{"compound": "Te on Si's site near the interface of pseudomorphic Si0.75Ge0.25 on Si(001)", "system": "2.1 Å into the Si0.75Ge0.25 from interface 1, site bonded to 4 Si", "method": "HISS", "remark": "one site in one model; includes a wider rearrangement of the stack; the same calculation in HSE06 missed its lab check", "disproportionation energy U_eff for 2 D^q → D^(q+1) + D^(q−1), q = +1 [eV]": 0.25}
{"compound": "the reaction Ta(HF)(NH)* → Ta(NH)* + HF* on N-terminated ε-TaN(10-11)", "method": "RPBE//rev-vdW-DF2", "remark": "freeing the products takes more than this barrier; a reactant or product has no intact minimum; further bonds break past the saddle; the top lies below the separated reactants or products", "activation barrier relative to the adsorbed reactant [eV]": -0.03}
{"compound": "gaseous IrOBr2", "system": "name: dibromooxoiridium", "method": "binary-encounter-Bethe (BEB) theory on G0W0 levels//ωB97X-D3(BJ)", "remark": "not checked against measurements", "maximum total EI cross section [Å²]": 15.4, "electron energy at the ionization cross section maximum [eV]": 70}
{"compound": "cubic Mo3Al", "space_group": "Pm-3n, cubic", "system": "free-standing 0.61 nm thick (110) film, 7-atomic-layer slab, Mo-terminated on both sides, unrelaxed spacing of 0.87 Å to the subsurface Al layer", "method": "RPBE on rescaled r2SCAN geometries", "remark": "functionals differ widely on its moments", "N(E_F) [states/(eV atom)]": 1.32}
{"compound": "Langmuir–Hinshelwood step NH3* + I* → NH2* + HI* on the (321) surface of Mo precovered with 6.3 I per nm²", "system": "periodic surface cell of 1.11 square nanometres", "method": "r2SCAN+rVV10//rev-vdW-DF2", "remark": "the same calculation in rev-vdW-DF2 missed its lab check on clean surfaces' barriers; an adsorbed state may be short-lived", "reverse reaction barrier with respect to separately adsorbed products [eV]": 0.80}
{"compound": "cubic ordered Mg0.25Zn0.75Se", "space_group": "P-43m, cubic", "system": "Rh_{Zn} center, ordered phase of the alloy", "method": "DD-RSH-CAM", "remark": "less sure for a partly filled d or f shell; a charge may not be stable", "(2+/+) defect level above the top of the valence band [eV]": 0.03, "(2+/+) defect level below the bottom of the conduction band [eV]": 3.34}
{"compound": "C", "space_group": "Fd-3m", "system": "As on C's site next to interstitial H, net spin 0 μB at charge +2 and 1 μB at charge +1", "method": "HISS", "remark": "the pair isn't bound at some charges; such values missed their lab check", "E_rel (q = +2, from the q = +1 geometry) [eV]": 0.52, "S (q = +2, from the q = +1 geometry)": 8.9, "effective phonon frequency ħΩ for charge state +2 in the +2/+1 configuration coordinate diagram [meV]": 58, "E_rel (q = +1, from the q = +2 geometry) [eV]": 2.34, "S (q = +1, from the q = +2 geometry)": 22, "effective phonon frequency ħΩ for charge state +1 in the +2/+1 configuration coordinate diagram [meV]": 107}
{"compound": "β-Si3N4(0001) surface with 6.0 OH and 6.0 NH groups per nm²", "system": "C atom (in C8H25N4Ti; bonded to 3 H and N; one of 8 alike) of reacted Ti(NMe2)4 (turned into C8H25N4Ti (with H from the slab, on O)), adsorption density 0.67 nm⁻²", "method": "PBEsol ΔSCF on r2SCAN+rVV10 geometries", "remark": "its lab check passed, but had no case like this; the surface is metastable, as it has a lower form; other products may be lower", "C 1s BE (vs. E_vac of the adsorbate-free surface, one-point calibration to experiment) [eV]": 290.72}
{"compound": "wurtzite GaN", "system": "Mg_{Ga}-Fe_{Ga}, charge -1, spin 5/2, about Cs symmetry, nucleus: Ga with 4 N at 1.94 to 1.95 Å, 3.19 Å from the atom with the most spin, mean of 2 alike", "method": "DD-PBE0 on HSE06 geometries", "remark": "the isotropic part lacks core polarization", "⁶⁹Ga isotropic hyperfine coupling [MHz]": 7.21, "⁶⁹Ga anisotropic hyperfine parameter b (A∥ = a + 2b) [MHz]": 0.95}
{"compound": "reaction Al(acac)Cl2* → Al(acac)Cl* + Cl* on Al/Cu-terminated η2-CuAl(001) (axes b < c < a)", "system": "acac: acetylacetonate", "method": "optB88-vdW//rev-vdW-DF2", "remark": "this method puts whole depositions too far uphill", "Δ_rE for separately adsorbed species [eV]": -0.27}
{"compound": "Si2N2O", "space_group": "Cmc21", "system": "F on O's site next to P on Si's site, charge +1, spin 1/2, about C1 symmetry, nucleus: O with 2 Si at 1.61 to 1.63 Å, 2.98 Å from the atom with the most spin", "method": "DD-PBE0 on HSE06 geometries", "isotropic part of the ¹⁷O hyperfine tensor [MHz]": -4.62, "axial component of the ¹⁷O hyperfine tensor, (A∥ − A_iso)/2 [MHz]": -2.60, "oxygen-17 quadrupole coupling constant (QCC) [MHz]": -5.24, "Voronoi spin population of the atom [electrons]": 0.027}
{"compound": "quartz-type GeO2", "system": "Si_{Ge}-Al_{Ge}, charge 0, spin 1/2, about C1 symmetry, nucleus: Si with 4 O at 1.60 to 1.63 Å, part of the defect, 3.48 Å from the atom with the most spin", "method": "DD-PBE0 on HSE06 geometries", "remark": "HSE06, which gave the structure, may spread the hole too far; the isotropic part lacks core polarization", "²⁹Si isotropic hyperfine coupling constant [MHz]": 1.15, "silicon-29 dipolar hyperfine coupling constant (A∥ − A_iso)/2 [MHz]": -0.34}
{"compound": "gaseous BEtCl2", "system": "name: dichloro(ethyl)borane", "method": "binary-encounter-Bethe (BEB) theory on G0W0 levels//ωB97X-D3(BJ)", "remark": "not checked against measurements", "Maxwellian electron-impact ionization rate coefficient at T_e = 2 eV [m³/s]": 2e-16, "Maxwellian electron-impact ionization rate coefficient at T_e = 3 eV [m³/s]": 2.1e-15, "Maxwellian electron-impact ionization rate coefficient at T_e = 5 eV [m³/s]": 1.7e-14, "Maxwellian electron-impact ionization rate coefficient at T_e = 10 eV [m³/s]": 9.5e-14}
{"compound": "Si(OH)3-Si(SiH3)2GeH3 SiGe cluster model with its Si-Si bond oxidized by peroxyacetic acid in aqueous solution", "system": "reactants plus 3 explicit H2O, etchant conc. 1 M, multistep oxidative route", "method": "LC-ωPBE-D3(BJ)/SMD//B3LYP-D4", "remark": "this method missed its lab check", "free energy of the pre-reaction complex with respect to the isolated reactants at 25 °C [kJ mol⁻¹]": 9.6, "G_rel of the Si–O bond-forming, H-transfer transition state TS1 (25 °C, zero at separated reactants) [kJ mol⁻¹]": 72.8, "Gibbs free energy of the first intermediate (adduct) relative to the separated reactants at 25 °C [kJ mol⁻¹]": 65.2, "G_rel of intermediate 2 (adduct, 25 °C, reference: reactants at infinite separation) [kJ mol⁻¹]": 46.6, "relative Gibbs free energy G_rel of TS3 versus separated reactants, Si-O formation, Si-Si and O-O bond breaking and H transfer, 25 °C [kJ mol⁻¹]": 83.5, "relative free energy of the product complex (PC) at 25 °C, with the sum of the isolated reactants set to zero [kJ mol⁻¹]": -496.7}
{"compound": "wurtzite GaN co-doped with Zn (16.7% of cation sites) and Si (16.7% of cation sites)", "system": "(0001) epitaxial film, biaxial strain of -2%, alloy modelled by one Ga32Zn8Si8N48 SQS, spatially uniform P reversal passing through hexagonal BN-like layers", "method": "r2SCAN+rVV10", "remark": "not checked against measurements", "energy barrier for polarization reversal [meV per formula unit]": 643.2, "energy of the switched state relative to the initial state, with the dopant sites unchanged [meV per formula unit]": 2.2, "P_sp (half the switching charge along c) [μC/cm²]": 145.7}
{"compound": "chlorinated rutile TiO2(110), with 2.6 terminal Cl and 2.6 bridging Cl per nm²", "system": "O atom (bonded to H and C, and to Ti of the surface; donating an H bond to Cl) of intact adsorbed EtOH, adsorption density 0.87 nm⁻²", "method": "HSE06 ΔSCF on r2SCAN+rVV10 geometries", "remark": "its lab check passed, but had no case like this", "O 1s BE (vs. E_vac of the adsorbate-free surface, one-point calibration to experiment) [eV]": 539.22, "O 1s BE shift from the substrate signal [eV]": 2.54}
{"compound": "otherwise hydrogen-terminated Si(001)-2×1 surface", "system": "reaction Ge2H5* + H* → GeH2* + GeH4(g) (elimination from an adsorbed fragment; the group's GeH3 leaves with the other site's H, and its Ge atom bonds to that site) at the two atoms of one dimer (Si-Ge2H5 and Si-H), computational cell spanning 2.36 nm^2", "method": "HSE06-D3(BJ)//r2SCAN+rVV10", "remark": "not checked against measurements; a higher saddle may lie on the way; the saddle covers only part of the step", "ΔE‡, largest minimum-to-saddle rise [eV]": 2.60}
{"compound": "solid Co(C13H24N2)(CH2SiMe3)2 (C13H24N2 has SMILES Cc1c(C)[n+](C(C)(C)C)[c-]n1C(C)(C)C, CH2SiMe3 has SMILES C[Si](C)(C)[CH2-])", "system": "crystalline molecular solid, P21/c symmetry, primitive-cell Z = 4", "method": "r2SCAN+rVV10//rev-vdW-DF2", "remark": "the same calculation in rev-vdW-DF2 missed its lab check on differences between like compounds", "static-lattice sublimation energy [kJ mol⁻¹]": 163.0, "enthalpy of sublimation at 298 K, estimated as the static sublimation energy minus 2RT [kJ mol⁻¹]": 158.0}
{"compound": "monoclinic HfO2", "space_group": "P21/c", "system": "Mg on Hf's site next to interstitial Cu, charge -1, atom: Mg with 6 O at 1.99 to 2.40 Å and 1 Cu at 2.41 Å, part of the defect", "method": "HSE06 ΔSCF on r2SCAN geometries", "remark": "such values missed their lab check, which had only other elements; the frozen core may make Mg's shifts 10 to 20% too large", "Mg 2p core-level shift with respect to Mg_Hf in the -2 charge state [eV]": 0.06}
{"compound": "cubic TaC", "space_group": "Fm-3m, cubic", "system": "I trapped at a vacancy of C, I neighbouring 6 Ta and 12 C, vacancy creation included, I from HI precursor giving off H2, C removed to its elemental phase", "method": "r2SCAN+rVV10 on rescaled r2SCAN geometries", "remark": "not checked against measurements; the small cell strains the trapped impurity, raising its energy", "heat of solution without zero-point correction [eV]": 9.30, "zero-point-corrected dissolution energy (zero-point term from r²SCAN) [eV]": 9.33}
{"compound": "amorphous phase of In-Ga-Zn-O with 1:2:1 cation stoichiometry", "system": "H atom (neighbours Ga at 1.57 Å (which has 4 O); nearest O at 2.29 and 2.64 Å) at an O vacancy with one H 3.7 Å away (charge 0; as H on metal; the missing O was bonded to 1 In and 2 Ga; the metals nearest to the vacant site are In at 1.7 Å, Ga at 1.8 Å, In at 2.7 Å, Ga at 2.8 Å and Ga at 3.2 Å)", "method": "HSE06 on r2SCAN geometries", "remark": "not checked against measurements; a learned potential made the glass; it may ionize in a larger cell; this form is never the stable one in HSE06", "isotropic hyperfine coupling a_iso(¹H) [MHz]": 14.7, "¹H hyperfine coupling tensor principal component (smallest in magnitude) [MHz]": 13.6, "¹H hyperfine interaction along the principal axis of second-strongest coupling [MHz]": 13.8, "¹H hyperfine coupling tensor principal component (largest in magnitude) [MHz]": 16.5}
{"compound": "cubic BN", "space_group": "F-43m, cubic", "system": "Co_{B} center, total magnetic moment 1 μB for q = +1 and 2 μB for q = 0", "method": "DFT-HSE06", "remark": "such values missed their lab check", "E_rel (q = +1, from the q = 0 geometry) [eV]": 0.48, "S (q = +1, from the q = 0 geometry)": 5.6, "effective phonon frequency ħΩ for charge state +1 in the +1/0 configuration coordinate diagram [meV]": 70, "E_rel (q = 0, from the q = +1 geometry) [eV]": 0.52, "S (q = 0, from the q = +1 geometry)": 5.9, "effective phonon frequency ħΩ for charge state 0 in the +1/0 configuration coordinate diagram [meV]": 75}
{"compound": "SnCl2 + CH3CH2OH → Sn(CH3CH2O)Cl + HCl (gas-phase protonolysis)", "method": "ωB97M-V//ωB97X-D3(BJ)", "enthalpy of reaction at 298 K [kJ mol⁻¹]": 47.3, "Gibbs free energy of reaction at 100 °C and 1 bar [kJ mol⁻¹]": 54.8, "Gibbs free energy of reaction at 200 °C and 1 bar [kJ mol⁻¹]": 57.2, "Gibbs free energy of reaction at 300 °C and 1 bar [kJ mol⁻¹]": 59.6, "Gibbs free energy of reaction at 400 °C and 1 bar [kJ mol⁻¹]": 61.9}
{"compound": "reaction Ni(iPr-amd)2* + H* → Ni(iPr-amd)* + HiPr-amd* on Ni/Si-terminated NiSi(010) (axes b < a < c)", "system": "HiPr-amd: N,N'-diisopropylacetamidine, iPr-amd: N,N'-diisopropylacetamidinate", "method": "harmonic transition-state theory on RPBE//rev-vdW-DF2", "remark": "the surface itself rearranges; the barrier may be far too high, as the path may not begin at the reactant's lowest pose; may include a sideways shift of the top layer, which this method favours; only an estimate, as no saddle converged", "log10 of the forward rate constant in s⁻¹ at 200 °C, per site at unit coverages": -9.9, "log10 of the forward rate constant in s⁻¹ at 300 °C, per site at unit coverages": -5.9, "log10 of the forward rate constant in s⁻¹ at 400 °C, per site at unit coverages": -3.1}
{"compound": "ordered Hf0.5Zr0.5O2", "space_group": "Pc, monoclinic", "system": "W_{Hf}-Mg_{Hf}, polar orthorhombic phase, Hf and Zr in alternate (001) planes, charge -2, spin 1, about C1 symmetry, nucleus: O with 1 W at 2.09 Å, 2 Zr at 2.16 to 2.25 Å and 1 Hf at 2.24 Å, 2.09 Å from the atom with the most spin", "method": "DD-PBE0 on HSE06 geometries", "isotropic part of the ¹⁷O hyperfine tensor [MHz]": 1.33, "axial component of the ¹⁷O hyperfine tensor, (A∥ − A_iso)/2 [MHz]": 1.91, "Voronoi spin population of the atom [electrons]": 0.062}
{"compound": "H interstitial in amorphous In-Ga-Sn-Zn-O with atomic ratio In:Ga:Sn:Zn = 2:1:1:2", "system": "mean over samples", "method": "r2SCAN + transition-state theory", "remark": "a learned potential made the glass; the activation energy is too high, to judge by measurements on In-Ga-Zn oxides", "activation energy of the defect's diffusivity at charge +1, 100 to 400 °C [eV]": 1.22}
{"compound": "SiH2Br adsorbed on Si-terminated HfSi(210) (axes b < c < a)", "method": "rev-vdW-DF2", "remark": "this method missed its lab check", "formation energy relative to SiH4(g), HBr(g) and H2(g) [eV]": -2.23}
{"compound": "a 5-atom Mn cluster on bare MgO(100)", "system": "lowest form found, unreacted with the surface", "method": "rev-vdW-DF2", "remark": "the same calculation in r2SCAN+rVV10 missed its lab check; a cluster changed between flat and heaped in this method", "per-atom dissociation energy of the supported cluster into isolated adatoms [eV]": 1.00, "binding energy of one atom to the rest of the adsorbed cluster, relative to an isolated adatom (positive if bound) [eV]": 1.59, "binding energy per atom relative to free atoms (positive = bound) [eV]": 1.87, "ΔE of fission into supported clusters of size 3 and 2 [eV]": 2.68}
{"compound": "the reaction WOF4* → WOF3* + F* on Si-terminated tetragonal WSi2(112) precovered with 12.1 O per nm²", "system": "1.24 nm² cell", "method": "rev-vdW-DF2", "remark": "this method missed its lab check on clean surfaces' barriers; the surface itself rearranges; the layer rearranges into a higher form than its reference, and a lower one may exist; the barrier may be too high, as the path starts above the reactants' lowest state; may include a further rebuilding of the surface; DFT didn't follow the whole path; an earlier saddle may be higher", "reverse reaction barrier with respect to separately adsorbed products [eV]": 1.73}
{"compound": "La2Si2O7 (amorphous)", "system": "reaction Si-O + H2 → Si-H + H-O of one molecule with one Si-O bond, for one 1.59 Å Si–O bond chosen for a low-energy transition state, attacked Si bonded to 4 O, leaving O bonded to 1 Si and 2 La at 94° and 114° to that bond", "method": "r2SCAN+rVV10", "remark": "a learned potential made the glass", "ZPVE contribution to the reactant-complex energy (w.r.t. the infinitely separated molecule and glass) [eV]": 0.12}
{"compound": "unpassivated clean AlN(10-10) surface", "system": "reaction Mg(C5H5)2(g) → MgC5H5* + C5H5* (dissociative adsorption; MgC5H5 goes to the Al atom and C5H5 to the N atom) at two top atoms that face each other across a trough (bare Al and bare N), 1.23 nm² simulation cell", "method": "HSE06-D3(BJ)//r2SCAN+rVV10", "remark": "r2SCAN+rVV10 missed its lab check on barriers; a higher saddle may lie on the way; a lower path may exist; crowded by its periodic images; the saddle covers only part of the step", "energy barrier measured from the adsorbed state [eV]": 3.88, "energy of the transition state above the separated reactants [eV]": -0.07}
{"compound": "amorphous phase of In-Ga-Zn-O with 3:1:2 cation stoichiometry", "system": "Zn atom (bonded to 3 O and 1 H; to 4 O without the defect; 1.87 Å from the defect) at an O vacancy with one H 2.8 Å away (charge -1; as H on metal; the missing O was bonded to 2 In, 1 Ga and 1 Zn; the metals nearest to the vacant site are In at 1.5 Å, In at 2.1 Å, Zn at 2.2 Å, Ga at 2.2 Å and Ga at 3.4 Å)", "method": "DFT-r2SCAN", "remark": "such values missed their lab check; a learned potential made the glass; metals trap two of the electrons, and in HSE06 such forms are almost never as stable as charge +1", "electric quadrupole interaction constant C_Q(⁶⁷Zn) [MHz]": 35.2, "η_Q": 0.70}